With r2SCAN, we obtain for amorphous In-Sn-O (In:Sn = 9:1) (remark: a learned potential made the glass; not checked against measurements) a P(CN = 5) for Sn of 14 % and a P(CN = 6) for Sn of 86 %.